Calculated properties

Q: What does r2SCAN shifted to the HSE06 gap give for Rb3CuPd2F9 in C2/m?
A: The refractive index at 589 nm (at 32° from a) is 1.89, the refractive index at 589 nm (along b) is 1.96 and the refractive index at 589 nm (at 35° from c) is 1.97.

Task: estimate the r²SCAN result for VWIr6 intermetallic in P-6m2.
Answer: plasma frequency 4.85 eV, rms Fermi velocity 5.27 ×10⁵ m/s, resistivity times mean free path 11.9 ×10⁻¹⁶ Ω m², lowest plasma frequency 4.51 eV, highest plasma frequency 5.46 eV and resistivity times mean free path along best axis 9.82 ×10⁻¹⁶ Ω m²